Within r²SCAN+U, kieserite-type CoSO4·H2O is found to have a ρ of 3.24 g cm⁻³ and a ΔE vs. competing phases of -24 meV/atom. Experimentally, CoSO4·H2O (C2/c) has a density of 3.075 g/cm³ (298 K).
Within DFT-r2SCAN, zinc fluorotitanate [R-3, No. 148] is found to have a net magnetization of 0.00 μB per atom.
V on Ge's site in GeAs4Se7 [P-3m1] was studied in the study of a defect (r²SCAN+rVV10, against HSE06's band edges), where its energy of formation of the defect with the Fermi energy at the gap centre, in the growth limit that favours it equals 0.10 eV.
La27MnIr17 [P1] was studied in DFT-r2SCAN, where its formation enthalpy equals -0.68 eV per atom.